First-principles data

crystal; symmetry; system; theory; remark; result
Nb2C; Pnma; (010) surface, 4.6 Å film; r²SCAN; -; surface energy 3.07 J/m2
scandium indium aluminum nitride (Sc6InAlN8); P-42m, #111; neutral Sc vacancy (site 3 of 3), 32-atom cell, from the pure elements; PET-OMat-S+D3(BJ) (machine-learned potential); -; formation energy 10.18 eV
CaGa2SiN4; I-42m; (100) surface, 7.4 Å film; GW (G0W0 from r²SCAN); -; theoretical smallest direct gap 1.583 eV
calcium gallium tin germanide (Ca4Ga8Sn3Ge); I4/mmm, #139; -; PET-MAD-S 1.6 (machine-learned potential); -; bulk modulus 43 GPa
titanium niobium carbide (TiNb2C2); C2/c, #15; -; PET-MAD-S 1.6 (machine-learned potential); -; volume 12.8 Å³/atom
ordered SnS0.5Se1.5; R-3m, #166; two-dimensional crystal, 1 layer; r²SCAN+D3(BJ); -; theoretical smallest direct gap 1.165 eV
La3SbO3; C2/m, #12; Ge at the Sb position, 25% Ge; DFT-LDA; -; theoretical gap between filled and empty levels 0.000 eV
χ-WCo3; -; Zn at the W position, 16.7% Zn; PBEsol+DMFT; -; "largest lasting moment of a d shell in the paramagnet 0.263 μB; largest instantaneous moment of a d shell 1.459 μB"
ZrMo3S5Te3; P3m1, #156; neutral S self-interstitial, 36-atom cell; r²SCAN+D3(BJ); -; largest shift of a host atom 1.444 Å
barium indium germanide (Ba3In2Ge4); C2/m, #12; (110)-oriented surface, 8.4 Å film; DFT-LDA; -; density of states within about 0.2 eV of the Fermi level 0.396 states/eV per atom
KCrC4H4O10; C2/m, #12; -; DFT-LDA; doubtful: the moment doesn't fit the electron count, so bands are partly filled on this k-mesh; largest spin moment on one atom 0.435 μB
scandium indium selenide (ScInSe2); R-3m, #166; (11-20)-oriented surface, 9.6 Å film; HSE; -; "mean distance to the nearest neighbour 2.763 Å; distance between the film's outermost nuclei 8.123 Å; shortest distance between two atoms 2.572 Å"
intermetallic TiW2; I4/mmm, #139; (101)-oriented surface, 11.9 Å film; GGA-PBEsol; -; surface energy 3.32 J/m2
K2H2AlOF5; Cmcm, #63; Ge at the Al position, 1 in 4; GGA-PBEsol; -; "net spin moment of the cell 1 μB; largest spin moment on one atom 0.272 μB"
In3Ga2AlN6; R3; -; r²SCAN; -; formation energy -0.44 eV/atom
cesium lithium thallium chloride (Cs2LiTlCl6); Fm-3m, #225; neutral Cs vacancy, 30-atom cell; rMS-RPBEl; -; largest spin moment on one atom 0.086 μB